## a-SiO₂ (4.1 OH/nm²), HfCl4 adsorbed on a full inhibitor layer of 2,2,6,6-tetramethyl-3,5-heptanedione (enol) (bound by Hthd + OH* → C11H19O2* + H2O; 1.4 per nm²), 1.45 nm² cell
transition-state theory on ωB97M-V//r²SCAN+rVV10 results
remark: not checked against measurements; one patch of a glass that a learned potential made; the reference layer relaxed to a lower form; the slab has a lower form; with estimated vibrations
Arrhenius activation energy of molecular desorption (250 °C): 1.12 eV
log10 of the rate constant of molecular desorption in s⁻¹ (150 °C): 4.9
log10 of the rate constant of molecular desorption in s⁻¹ (250 °C): 7.4
log10 of the rate constant of molecular desorption in s⁻¹ (350 °C): 9.2